Calculated properties

We ran HISS+SOC on IrPt4NiSi4 (Pm) and found that its electronic density of states near the Fermi level (within about 0.4 eV) is 0.290 states/eV per atom.